Computed values

| formula | space group | theory | mean E_vac for a set of vacancies [eV] |
|---|---|---|---|
| La2Ni2Sn | No. 71 | r²SCAN | 1.36 |
| VCoAl | No. 63 | PBEsol | 2.04 |
| CrAl4 | Cm | r²SCAN | 0.92 |
| Fe3ZnSb8 | P2/m | r²SCAN | 1.01 |
| K5Bi4 | No. 12 | r2SCAN+rVV10 | 0.71 |
| LaIr2 | Fd-3m | r²SCAN | 1.67 |
| Sc3CuSi2 | No. 62 | r²SCAN | 1.80 |
| GdIn3 | No. 221 | r²SCAN | 0.78 |